First-principles data

Task: estimate the ωB97X-D3(BJ) result for gaseous RuMeCl3⁺ (doublet, cation of: trichloro(methyl)ruthenium).
Answer: energy of zero-point vibrations 1.097 eV, lowest harmonic vibrational frequency 24 1/cm and highest harmonic vibrational frequency 3189 1/cm

Q: What does DFT-r2SCAN give for migration of the N interstitial in wurtzite zinc oxide [P6$_3$mc] (path: the lowest for long-range travel, charge +1) (remark: a rival form or path lies close; the supercell may bias an open shell's anisotropy; not checked against measurements)?
A: The migration energy E$_m$ at ΔV/V$_0$ = -1.5% (hydrostatic) is 2.715 eV, the migration energy E$_m$ at ΔV/V$_0$ = +1.5% (hydrostatic) is 2.816 eV, the migration energy at -2% biaxial strain in the (001) plane is 2.676 eV, the migration energy at +2% biaxial strain in the (001) plane is 2.862 eV, the lowest migration barrier over all orientations with uniaxial stress along [100] giving -1% strain is 2.747 eV and the lowest migration barrier over all orientations with uniaxial stress along [100] giving +1% strain is 2.774 eV.

Task: estimate the HSE06-D3(BJ)//r2SCAN+rVV10 result for the reaction O-WF5* + SiH4 → O-WHF4* + SiH3F (ligand swap with a co-reactant; following O-H* + WF6 → O-WF5* + HF; the grafted W is bonded to one O of the surface) on α-cristobalite SiO$_2$(101) with single silanols (one OH per surface Si) at 4.9 per nm² (1.63 nm² slab cell) (remark: not checked against measurements).
Answer: precursor-state adsorption energy before reaction (negative = bound) -0.32 eV, E$_{rxn}$ (separated products vs. separated reactants) 0.33 eV, reaction energy at the most stable site found, from separated reactants to separated products 0.41 eV, E$_{rxn}$ with the gaseous product still adsorbed, relative to the separated reactants 0.13 eV and desorption energy E$_{des}$ (gaseous product) 0.21 eV

Task: estimate the ωB97M-V//r2SCAN+rVV10 result for the reaction H* + H* → H2(g) (recombinative desorption) with one atom from each of two neighbouring top atoms that aren't dimerised (SiH-H and SiH-H) on H-covered Ge(001)-2×1, with its top layer of Si (2.56 nm² cell) (remark: not checked against measurements).
Answer: net reaction energy to the desorbed, separated products 0.41 eV, ΔE$_r$ to the adsorbed product state, prior to desorption 0.39 eV and desorption energy E$_{des}$ (gaseous product) 0.02 eV

Q: What does r2SCAN+rVV10 give for monoclinic (P21/c) ZrO2 with Si on 6.25% of the cation sites (clamped to the polar phase's (001) plane at +3% biaxial strain, in its own lowest orientation, one quasi-random Zr30Si2O64 cell)?
A: The density is 5.535 g/cc and the effective frequency of the polar phonons is 346 1/cm.

Q: What does r2SCAN+rVV10 give for the etch step (*Si)2(*SiCl)SiCl → the surface without it + SiCl2(g) (SiCl2 leaving, with its neighbour's Cl) on Si(100)-(2×1) passivated with one Cl per dimer atom (two per dimer) (lateral cell area of 1.18 nm²) (remark: for the first to leave a perfect terrace; other bonds change too)?
A: The zero-point energy correction to the reaction energy, products separated is -0.12 eV.

Task: estimate the rev-vdW-DF2 result for Sb in place of one Ir atom 3.8 Å below the Ir(100) surface (remark: this method missed its lab check on pure metals; the real surface reconstructs, unlike this one).
Answer: substitutional impurity formation energy (μ_Sb set by gaseous SbH$_3$ minus 3/2 H$_2$, μ_Ir by bulk solid Ir) -0.13 eV

Q: What does r2SCAN-D4//ωB97X-D3(BJ) give for e + SeOBr → Br + SeO+ + 2e (dissociative ionization, gas phase) (remark: not checked against measurements)?
A: The E$_{th}$ (thermochemical, 0 K) is 12.14 eV.